DFT results

With PBEsol, we obtain for Hf2V2Si3Ge (space group Pm) a mean atomic volume of 15.3 Å³/atom.

Calculations on Cd3Mg3P4 (space group P-42m) with PET-OMat-S (machine-learned potential) yield a mean atomic volume of 23.1 Å³/atom.

With PBEsol, we obtain for Mn3Co3Ge2 (space group Amm2) a DOS within ~0.2 eV of EF of 1.131 states/eV per atom, a spin polarization P close to the Fermi level of -11.52 % and a largest local spin magnetic moment μ_spin of 1.833 μ_B.

In experiments on unstrained GeBi2Te4 (R-3m), the band gap is 0.2 eV (0 K). With r2SCAN+rVV10, we obtain for GeBi2Te4 (space group R3m) (+3% biaxial strain in (0001), no Poisson relaxation) a computed E_gap of 0.30 eV.